Simulation summary

triclinic VTiLiC₁₄S₄ (P1, triclinic), double counting: fixed, bands: pbesol, kelvin: 600
functional: PBEsol+DMFT at 600 K with a fixed double counting
magnetic-ion character at the poorer band edge in DMFT, set to 0 if gapless or if a wide band determines the gap: 0.00 %